DFT results

Q: What does GGA-PBEsol give for a La₄MgNi(100) slab (F4̄3m) (nonmagnetic calculation)?
A: The surface energy is 0.92 J/m².

Q: What does r2SCAN+rVV10 give for a Ba₅Ge₃O(100) slab (P4/ncc)?
A: The surface energy is 0.54 J/m².